Crystal  System  Theory  Remark  Result
Hf at a Σ = 5 (001) twist boundary in bcc Mo  one solute per 0.99 nm² of boundary area  DFT (r2SCAN)  not checked against measurements  ΔE_seg,FS from substitutional bulk Mo, minimum-energy site on either fracture surface, negative if bound -0.79 eV
Au at the Mo(110)/TiN(111) coincidence interface with N-terminated TiN  one solute per 0.98 nm² of interface, lattice-matched at 14:13 surface cells with a 0.8° twist, mismatch strain of 0.2% and -2.7% taken up by TiN  DFT (r2SCAN)  not checked against measurements; an idealized interface, with no sites tried inside the TiN; the fracture surfaces are metastable  surface segregation energy, substitutional solute in bulk Mo to the Mo fracture surface, negative if bound -2.46 eV
Ge at the coincidence interface of Mo(110) with Ta-terminated WC-type TaN(0001)  one solute atom per 1.05 nm², matched at 15:14 surface cells, rotated by 0.4°, TaN strained by 1.4% and -0.7%  DFT (r2SCAN)  not checked against measurements; an idealized interface, with no sites tried inside the TaN; the host has moments that may be an artifact  E_seg^FS, solute from a bulk substitutional site in Mo to the TaN fracture surface (negative = binding) -1.25 eV